First-principles data

* Cr4ZnC2P (#187): r²SCAN resistivity times mean free path along worst axis 194 ×10⁻¹⁶ Ω m²